{"compound": "schafarzikite (FeSb2O4)", "method": "HSEsol", "remark": "the highest of several in any direction", "wavenumber of the LO mode at the zone centre [cm⁻¹]": 741}
{"compound": "CdSiP2 (cadmium silicon phosphide)", "space_group": "I-42d, no. 122", "method": "LDA", "remark": "the highest of several in any direction", "wavenumber of the LO mode at the zone centre [cm⁻¹]": 503}
{"compound": "zircon-type holmium phosphate", "method": "PBE+D3", "remark": "the highest of several in any direction", "wavenumber of the LO mode at the zone centre [cm⁻¹]": 1154}
{"compound": "spinel zinc cobaltite", "method": "PBE+U", "remark": "the highest of several", "wavenumber of the LO mode at the zone centre [cm⁻¹]": 678}
{"compound": "RbCoF3", "space_group": "Pm-3m", "method": "r²SCAN+D3", "remark": "the highest of several; with PBEsol+U's ε∞", "wavenumber of the LO mode at the zone centre [cm⁻¹]": 475}
{"compound": "α-potassium bifluoride", "space_group": "I4/mcm, no. 140", "method": "r²SCAN+rVV10", "remark": "the highest of several in any direction", "wavenumber of the LO mode at the zone centre [cm⁻¹]": 1714}
{"compound": "gadolinium orthoferrite perovskite", "method": "r²SCAN", "remark": "the highest of several in any direction; with HSE06's ε∞", "wavenumber of the LO mode at the zone centre [cm⁻¹]": 666}
{"compound": "orthorhombic antimony selenide", "method": "r²SCAN", "remark": "the highest of several in any direction", "wavenumber of the LO mode at the zone centre [cm⁻¹]": 234}
{"compound": "tetragonal silver gallium sulfide", "method": "HSE", "remark": "the highest of several in any direction", "wavenumber of the LO mode at the zone centre [cm⁻¹]": 394}
{"compound": "KNb3O8", "space_group": "Cmcm", "method": "revPBE", "remark": "the highest of several in any direction", "wavenumber of the LO mode at the zone centre [cm⁻¹]": 953}
{"compound": "double perovskite Cs2NaFeCl6", "space_group": "Fm-3m", "method": "r²SCAN+U+rVV10", "remark": "the highest of several; with HSE06's ε∞", "wavenumber of the LO mode at the zone centre [cm⁻¹]": 309}
{"compound": "delafossite LaCuO2", "space_group": "R-3m, no. 166", "method": "PBE+D3", "remark": "the highest of several in any direction", "wavenumber of the LO mode at the zone centre [cm⁻¹]": 682}